Computed values

Compound & Case & Theory & Remark & Result \\
\hline
Si$_{40}$O$_{40}$N$_{18}$C$_{10}$H$_{14}$ model of amorphous SiOCN with 11 at.% hydrogen & reaction Si-C + NH3 → Si-NH2 + H-C of one molecule with one Si-C bond, at one 1.86 Å bond picked as typical, with the attacked Si bonded to 2 O, 1 N and 1 C, and the leaving C to 2 H and 2 Si at angles of 109°, 110° and 112° to the bond, in the product & r2SCAN+rVV10 & the glass is a bond-switching model & Bader effective charge of the Si being attacked 3.17 e; leaving C Bader charge -0.75 e; QTAIM charge of the molecule's N atom -1.66 e; Bader charge on the transferred H atom 0.04 e \\
H-free amorphous silicon oxycarbide with 9 at.% C (Si$_{42}$C$_{10}$O$_{64}$ model) & reaction Si-C + HF → Si-F + H-C of one molecule with one Si-C bond, at one 1.98 Å bond picked for a low product, with the attacked Si bonded to 3 O and 1 C, and the leaving C to 4 Si at angles of 108°, 108° and 120° to the bond, with the molecule beside it, before it reacts & r2SCAN+rVV10 & the glass is a bond-switching model & Bader effective charge of the Si being attacked 3.09 e; leaving C Bader charge -2.77 e; QTAIM charge of the molecule's F atom -0.79 e; Bader charge on the transferred H atom 0.75 e \\
organosilica glass (SiCOH) with Si:CH3 = 3:2 (model composition Si$_{27}$C$_{18}$O$_{45}$H$_{54}$) & reaction Si-CH3 + HBr → Si-Br + CH4 of one molecule with one Si-CH3 bond, at the saddle point for cleavage of one 1.83 Å bond selected for a low-lying TS, attacked Si coordinated to 3 O and 1 C, departing C to 3 H and 1 Si at 110°, 110° and 113° relative to that bond & r2SCAN+rVV10 & the glass is a bond-switching model & Bader effective charge of the Si being attacked 3.15 e; leaving C Bader charge -0.31 e; QTAIM charge of the molecule's Br atom -0.68 e; Bader charge on the transferred H atom -0.08 e \\
Si$_{36}$N$_{22}$C$_{28}$H$_{54}$ model of a-SiCN:H at 39 at% H & reaction Si-CH3 + H2O → Si-OH + CH4 of one molecule with one Si-CH3 bond, unreacted host alone, ahead of attack on Si (linked to 2 N, 2 C) with C leaving (linked to 3 H, 1 Si, at 110°/111°/113° to the bond), for one representative linkage of 1.87 Å & r2SCAN+rVV10 & the glass is a bond-switching model & Bader effective charge of the Si being attacked 2.95 e; leaving C Bader charge -0.74 e \\
Si$_{46}$N$_{32}$C$_{26}$H$_{28}$ model of a-SiCN:H at 21 at% H & reaction Si-H + H2O → Si-OH + H2 of one molecule with one Si-H bond, at one 1.49 Å bond picked as typical, with the attacked Si bonded to 1 H, 1 N and 2 C, and the leaving H to 1 Si, with the molecule beside it, before it reacts & r2SCAN+rVV10 & the glass is a bond-switching model; other bonds change too & Bader effective charge of the Si being attacked 2.84 e; leaving H Bader charge -0.68 e; QTAIM charge of the molecule's O atom -1.30 e; Bader charge on the transferred H atom 0.63 e \\
low-density SiO$_{2}$ glass & reaction Si-O + HF → Si-F + H-O of one molecule with one Si-O bond, product of attack on Si with 4 O ligands, at one bond of length 1.62 Å selected for a low TS, leaving O attached to 2 Si at 129° relative to the bond & r2SCAN+rVV10 & the glass is a bond-switching model; the attacked bond doesn't fully break & Bader effective charge of the Si being attacked 3.28 e; leaving O Bader charge -1.50 e; QTAIM charge of the molecule's F atom -0.84 e; Bader charge on the transferred H atom 0.68 e \\
amorphous Si3N4 & reaction Si-N + NH3 → Si-NH2 + H-N of one molecule with one Si-N bond, at one 1.84 Å bond picked as typical, with the attacked Si bonded to 4 N, and the leaving N to 3 Si at angles of 102° and 118° to the bond, at the transition state & r2SCAN+rVV10 & a learned potential made the glass; other bonds change too; the highest of 2 saddles; a higher saddle may lie on the way & Bader effective charge of the Si being attacked 3.09 e; leaving N Bader charge -2.07 e; QTAIM charge of the molecule's N atom -1.67 e; Bader charge on the transferred H atom 0.48 e \\
Si$_{44}$N$_{62}$H$_{26}$ model of a-SiN:H with 20% hydrogen content & reaction Si-N + NH3 → Si-NH2 + H-N of one molecule with one Si-N bond, bare site, one typical 1.72 Å bond, target Si with 4 N neighbors, leaving N with 3 Si neighbors, angles to the bond 123° and 147° & r2SCAN+rVV10 & the glass is a bond-switching model & Bader effective charge of the Si being attacked 3.11 e; leaving N Bader charge -2.32 e \\
organosilicate glass (SiCOH) with CH3/Si = 1/3 (Si$_{30}$C$_{10}$O$_{55}$H$_{30}$ model) & reaction Si-O + HF → Si-F + H-O of one molecule with one Si-O bond, product of attack on a representative 1.61 Å Si–O bond, attacked Si initially coordinated by 4 O, leaving O by 2 Si at 132° to that bond & r2SCAN+rVV10 & the glass is a bond-switching model & Bader effective charge of the Si being attacked 3.27 e; leaving O Bader charge -1.48 e; QTAIM charge of the molecule's F atom -0.85 e; Bader charge on the transferred H atom 0.67 e \\
hydrogenated amorphous silicon carbide (SiC:H) with 42% H (modelled as Si40C44H60) & reaction Si-CH3 + H2O → Si-OH + CH4 of one molecule with one Si-CH3 bond, at one 1.88 Å bond picked as typical, with the attacked Si bonded to 4 C, and the leaving C to 3 H and 1 Si at angles of 106°, 108° and 120° to the bond, before the molecule comes & r2SCAN+rVV10 & the glass is a bond-switching model & Bader effective charge of the Si being attacked 2.78 e; leaving C Bader charge -0.73 e \\
borophosphosilicate glass with three B and two P to 14 Si (modelled as Si28B6P4O75) & reaction Si-O + H2O → Si-OH + H-O of one molecule with one Si-O bond, at one 1.65 Å bond picked for a low product, with the attacked Si bonded to 4 O, and the leaving O to 1 P and 1 Si at an angle of 137° to the bond, with the molecule beside it, before it reacts & r2SCAN+rVV10 & the glass is a bond-switching model & Bader effective charge of the Si being attacked 3.27 e; leaving O Bader charge -1.59 e; QTAIM charge of the molecule's O atom -1.28 e; Bader charge on the transferred H atom 0.63 e \\
amorphous SiBCN with 8% H (modelled as Si28B24N54C8H10) & reaction Si-C + H2O → Si-OH + H-C of one molecule with one Si-C bond, at one 1.93 Å bond picked for a low transition state, with the attacked Si bonded to 3 N and 1 C, and the leaving C to 2 B and 2 Si at angles of 95°, 112° and 129° to the bond, with the molecule beside it, before it reacts & r2SCAN+rVV10 & the glass is a bond-switching model & Bader effective charge of the Si being attacked 2.96 e; leaving C Bader charge -2.48 e; QTAIM charge of the molecule's O atom -1.36 e; Bader charge on the transferred H atom 0.62 e \\
organosilicate glass (SiCOH) with CH3/Si = 1 (Si$_{22}$C$_{22}$O$_{33}$H$_{66}$ model) & reaction Si-O + H2 → Si-H + H-O of one molecule with one Si-O bond, at one 1.64 Å bond picked for a low transition state, with the attacked Si bonded to 2 O and 2 C, and the leaving O to 2 Si at an angle of 137° to the bond, before the molecule comes & r2SCAN+rVV10 & the glass is a bond-switching model & Bader effective charge of the Si being attacked 3.04 e; leaving O Bader charge -1.64 e \\
B-doped silica glass with B/Si = 4/15 (simulated as Si$_{30}$B$_{8}$O$_{72}$) & reaction Si-O + H2O → Si-OH + H-O of one molecule with one Si-O bond, product of attack on a representative 1.63 Å Si–O bond, attacked Si initially coordinated by 4 O, leaving O by 2 Si at 124° to that bond & r2SCAN+rVV10 & the glass is a bond-switching model & Bader effective charge of the Si being attacked 3.25 e; leaving O Bader charge -1.46 e; QTAIM charge of the molecule's O atom -1.51 e; Bader charge on the transferred H atom 0.67 e \\
non-crystalline HfSiO$_{4}$ & reaction Si-O + H2 → Si-H + H-O of one molecule with one Si-O bond, at one 1.62 Å bond picked for a low transition state, with the attacked Si bonded to 4 O, and the leaving O to 1 Si and 2 Hf at angles of 98° and 155° to the bond, in the product & r2SCAN+rVV10 & a learned potential made the glass; other bonds change too; the attacked bond doesn't fully break & Bader effective charge of the Si being attacked 3.18 e; leaving O Bader charge -1.46 e; Bader charge q of the attacking H from the incoming molecule -0.68 e; Bader charge on the transferred H atom 0.67 e \\
SiN:H (Si-rich, amorphous, H content 13 at.%, model Si$_{52}$N$_{56}$H$_{16}$) & reaction Si-H + HF → Si-F + H2 of one molecule with one Si-H bond, at one 1.48 Å bond picked as typical, with the attacked Si bonded to 1 H and 3 N, and the leaving H to 1 Si, before the molecule comes & r2SCAN+rVV10 & the glass is a bond-switching model & Bader effective charge of the Si being attacked 2.98 e; leaving H Bader charge -0.66 e \\